{"formula": "LuSc₃In₂F₁₄", "sg": "Imm2", "xc": "hybrid DFT (HSE06)", "onset of strong absorption (10 per μm) [eV]": 5.796, "reflectance at 589 nm [%]": 6.001, "refractive index at 589 nm": 1.649, "extinction coefficient at 589 nm": 0.000, "refractive index at 193 nm": 2.171, "extinction coefficient at 193 nm": 0.752}
{"formula": "FeRu₃Al₁₂", "sg": "Amm2", "xc": "hybrid DFT (HSE06)", "onset of strong absorption (10 per μm) [eV]": 1.496, "reflectance at 589 nm [%]": 42.37, "refractive index at 589 nm": 4.395, "extinction coefficient at 589 nm": 1.183, "refractive index at 193 nm": 1.722, "extinction coefficient at 193 nm": 2.624}
{"formula": "SrIn₂S₄", "sg": "I422", "xc": "hybrid DFT (HSE06)", "onset of strong absorption (10 per μm) [eV]": 4.235, "reflectance at 589 nm [%]": 15.84, "refractive index at 589 nm": 2.322, "extinction coefficient at 589 nm": 0.000, "refractive index at 193 nm": 2.596, "extinction coefficient at 193 nm": 1.346}
{"formula": "zircon-type LuVO₄", "sg": "I4₁/amd", "xc": "SCAN+rVV10", "onset of strong absorption (10 per μm) [eV]": 3.996, "reflectance at 589 nm [%]": 15.53, "refractive index at 589 nm": 2.300, "extinction coefficient at 589 nm": 0.000, "refractive index at 193 nm": 2.295, "extinction coefficient at 193 nm": 1.094}
{"formula": "ordered RbCd₀.₅Zn₀.₅F₃", "sg": "Fm3̄m", "xc": "r2SCAN-L", "onset of strong absorption (10 per μm) [eV]": 5.742, "reflectance at 589 nm [%]": 4.739, "refractive index at 589 nm": 1.556, "extinction coefficient at 589 nm": 0.000, "refractive index at 193 nm": 1.703, "extinction coefficient at 193 nm": 0.615}
{"formula": "ordered SiSbTe₀.₅S₂.₅", "sg": "P1", "xc": "rev-vdW-DF2", "onset of strong absorption (10 per μm) [eV]": 1.686, "reflectance at 589 nm [%]": 44.40, "refractive index at 589 nm": 4.605, "extinction coefficient at 589 nm": 1.308, "refractive index at 193 nm": 1.726, "extinction coefficient at 193 nm": 1.950}
{"formula": "ordered Lu₂Zr₁.₅Ti₀.₅O₇", "sg": "R3̄m", "xc": "hybrid DFT (HSE06)", "onset of strong absorption (10 per μm) [eV]": 5.015, "reflectance at 589 nm [%]": 12.69, "refractive index at 589 nm": 2.107, "extinction coefficient at 589 nm": 0.000, "refractive index at 193 nm": 2.459, "extinction coefficient at 193 nm": 0.585}
{"formula": "α′-Ga₂S₃", "sg": "Cc", "xc": "hybrid DFT (HSE06)", "onset of strong absorption (10 per μm) [eV]": 4.396, "reflectance at 589 nm [%]": 16.60, "refractive index at 589 nm": 2.375, "extinction coefficient at 589 nm": 0.000, "refractive index at 193 nm": 2.717, "extinction coefficient at 193 nm": 1.492}
{"formula": "ordered SnSe₀.₇₅S₀.₂₅", "sg": "Cm", "xc": "rev-vdW-DF2", "onset of strong absorption (10 per μm) [eV]": 1.080, "reflectance at 589 nm [%]": 56.05, "refractive index at 589 nm": 4.534, "extinction coefficient at 589 nm": 3.263, "refractive index at 193 nm": 0.965, "extinction coefficient at 193 nm": 1.792}
{"formula": "BaAl₂O₄", "sg": "P2₁/m", "xc": "mBJ", "onset of strong absorption (10 per μm) [eV]": 6.684, "reflectance at 589 nm [%]": 7.520, "refractive index at 589 nm": 1.756, "extinction coefficient at 589 nm": 0.000, "refractive index at 193 nm": 2.085, "extinction coefficient at 193 nm": 0.086, "measured": "BaAl2O4 (P63): refractive index 1.683 (at 589 nm)"}
{"formula": "KAlS₂", "sg": "C2/c", "xc": "MVS", "onset of strong absorption (10 per μm) [eV]": 5.541, "reflectance at 589 nm [%]": 9.487, "refractive index at 589 nm": 1.890, "extinction coefficient at 589 nm": 0.000, "refractive index at 193 nm": 2.791, "extinction coefficient at 193 nm": 0.750}
{"formula": "YCuMo2O8", "sg": "P-1", "xc": "evGW0@r2SCAN", "remark": "doubtful: the cell's symmetry or starting geometry may have kept it from a lower structure", "onset of strong absorption (10 per μm) [eV]": 2.410, "reflectance at 589 nm [%]": 24.26, "refractive index at 589 nm": 2.935, "extinction coefficient at 589 nm": 0.122}
{"formula": "HfTi₂SiO₈", "sg": "Cmmm", "xc": "hybrid DFT (HSE06)", "onset of strong absorption (10 per μm) [eV]": 4.443, "reflectance at 589 nm [%]": 14.87, "refractive index at 589 nm": 2.255, "extinction coefficient at 589 nm": 0.000, "refractive index at 193 nm": 1.915, "extinction coefficient at 193 nm": 0.861}
{"formula": "ordered Mo₀.₇₅W₀.₂₅SSe", "sg": "Pm", "xc": "B3PW91", "onset of strong absorption (10 per μm) [eV]": 2.649, "reflectance at 589 nm [%]": 33.38, "refractive index at 589 nm": 3.737, "extinction coefficient at 589 nm": 0.000, "refractive index at 193 nm": 2.572, "extinction coefficient at 193 nm": 2.563}
{"formula": "ordered KAlSe₀.₅S₁.₅", "sg": "P1", "xc": "DFT (r2SCAN)", "onset of strong absorption (10 per μm) [eV]": 4.816, "reflectance at 589 nm [%]": 11.50, "refractive index at 589 nm": 2.026, "extinction coefficient at 589 nm": 0.000, "refractive index at 193 nm": 2.550, "extinction coefficient at 193 nm": 1.223}
{"formula": "M'-YTaO₄", "xc": "hybrid DFT (HSE06)", "onset of strong absorption (10 per μm) [eV]": 6.327, "reflectance at 589 nm [%]": 11.42, "refractive index at 589 nm": 2.021, "extinction coefficient at 589 nm": 0.000, "refractive index at 193 nm": 2.825, "extinction coefficient at 193 nm": 0.227}
{"formula": "ordered Cs₀.₅K₀.₅AsF₄", "sg": "C2", "xc": "hybrid DFT (HSE06)", "onset of strong absorption (10 per μm) [eV]": 6.513, "reflectance at 589 nm [%]": 3.983, "refractive index at 589 nm": 1.499, "extinction coefficient at 589 nm": 0.000, "refractive index at 193 nm": 1.846, "extinction coefficient at 193 nm": 0.093}
{"formula": "Be₈Se₅O₃", "sg": "Cm", "xc": "hybrid DFT (HSE06)", "onset of strong absorption (10 per μm) [eV]": 4.861, "reflectance at 589 nm [%]": 16.41, "refractive index at 589 nm": 2.362, "extinction coefficient at 589 nm": 0.000, "refractive index at 193 nm": 3.295, "extinction coefficient at 193 nm": 1.152}
{"formula": "Ca2MgTe3", "sg": "Immm", "xc": "DSH", "onset of strong absorption (10 per μm) [eV]": 3.606, "reflectance at 589 nm [%]": 21.15, "refractive index at 589 nm": 2.703, "extinction coefficient at 589 nm": 0.000, "refractive index at 193 nm": 1.896, "extinction coefficient at 193 nm": 2.518}
{"formula": "YScTa2O8", "sg": "P2", "xc": "evGW@r2SCAN", "onset of strong absorption (10 per μm) [eV]": 7.156, "reflectance at 589 nm [%]": 11.02, "refractive index at 589 nm": 1.994, "extinction coefficient at 589 nm": 0.000, "refractive index at 193 nm": 2.456, "extinction coefficient at 193 nm": 0.000}
{"formula": "Ag₃ScAl₂O₆", "sg": "C2/m", "xc": "r2SCAN+rVV10", "onset of strong absorption (10 per μm) [eV]": 3.237, "reflectance at 589 nm [%]": 18.49, "refractive index at 589 nm": 2.509, "extinction coefficient at 589 nm": 0.002, "refractive index at 193 nm": 1.152, "extinction coefficient at 193 nm": 1.022}
{"formula": "HfTeSCl2", "sg": "Cm", "xc": "HSE06+D3(BJ)", "onset of strong absorption (10 per μm) [eV]": 2.392, "reflectance at 589 nm [%]": 24.52, "refractive index at 589 nm": 2.950, "extinction coefficient at 589 nm": 0.173, "refractive index at 193 nm": 1.867, "extinction coefficient at 193 nm": 1.187}
{"formula": "Na₃AsS₄", "sg": "Pmn2₁", "xc": "M08-HX", "onset of strong absorption (10 per μm) [eV]": 6.255, "reflectance at 589 nm [%]": 7.478, "refractive index at 589 nm": 1.753, "extinction coefficient at 589 nm": 0.000, "refractive index at 193 nm": 2.311, "extinction coefficient at 193 nm": 0.311}
{"formula": "CuCd₂InS₄", "sg": "Fmm2", "xc": "DFT (PBEsol)", "onset of strong absorption (10 per μm) [eV]": 1.923, "reflectance at 589 nm [%]": 29.51, "refractive index at 589 nm": 3.153, "extinction coefficient at 589 nm": 0.804, "refractive index at 193 nm": 2.136, "extinction coefficient at 193 nm": 1.994}
{"formula": "ordered BeZn₂.₅Hg₁.₅Te₅", "sg": "Pm", "xc": "LC-ωPBE", "onset of strong absorption (10 per μm) [eV]": 6.595, "reflectance at 589 nm [%]": 14.02, "refractive index at 589 nm": 2.197, "extinction coefficient at 589 nm": 0.000, "refractive index at 193 nm": 3.002, "extinction coefficient at 193 nm": 0.036}
{"formula": "ordered Zn₀.₅Cd₀.₅Se", "sg": "Pmn2₁", "xc": "hybrid DFT (HSE06)", "onset of strong absorption (10 per μm) [eV]": 3.535, "refractive index at 193 nm": 2.230, "extinction coefficient at 193 nm": 1.574}
{"formula": "CuAgB2C8N8", "sg": "F-43m", "xc": "DFT (r2SCAN)", "onset of strong absorption (10 per μm) [eV]": 3.382, "reflectance at 589 nm [%]": 8.666, "refractive index at 589 nm": 1.834, "extinction coefficient at 589 nm": 0.000, "refractive index at 193 nm": 1.462, "extinction coefficient at 193 nm": 0.099}
{"formula": "BiYO3", "sg": "Pna21", "xc": "DFT (PBEsol)", "onset of strong absorption (10 per μm) [eV]": 3.332, "reflectance at 589 nm [%]": 19.87, "refractive index at 589 nm": 2.609, "extinction coefficient at 589 nm": 0.000, "refractive index at 193 nm": 2.179, "extinction coefficient at 193 nm": 1.589}
{"formula": "ordered Zn₀.₇₅Cd₀.₂₅Se", "sg": "Amm2", "xc": "hybrid DFT (HSE06)", "onset of strong absorption (10 per μm) [eV]": 3.784, "reflectance at 589 nm [%]": 18.67, "refractive index at 589 nm": 2.522, "extinction coefficient at 589 nm": 0.008, "refractive index at 193 nm": 2.364, "extinction coefficient at 193 nm": 1.613}
{"formula": "BaSnS₃", "sg": "C2/m", "xc": "hybrid DFT (HSE06)", "onset of strong absorption (10 per μm) [eV]": 3.742, "reflectance at 589 nm [%]": 15.64, "refractive index at 589 nm": 2.309, "extinction coefficient at 589 nm": 0.000, "refractive index at 193 nm": 2.557, "extinction coefficient at 193 nm": 1.265}
{"formula": "MgPtO₃", "sg": "R3c", "xc": "SCAN", "onset of strong absorption (10 per μm) [eV]": 2.388, "reflectance at 589 nm [%]": 30.73, "refractive index at 589 nm": 3.475, "extinction coefficient at 589 nm": 0.197, "refractive index at 193 nm": 1.221, "extinction coefficient at 193 nm": 1.352}
{"formula": "stannite Cu2CdGeSe4", "sg": "I-42m", "xc": "HSEsol", "onset of strong absorption (10 per μm) [eV]": 1.797, "reflectance at 589 nm [%]": 33.51, "refractive index at 589 nm": 3.374, "extinction coefficient at 589 nm": 1.080, "refractive index at 193 nm": 2.147, "extinction coefficient at 193 nm": 1.629}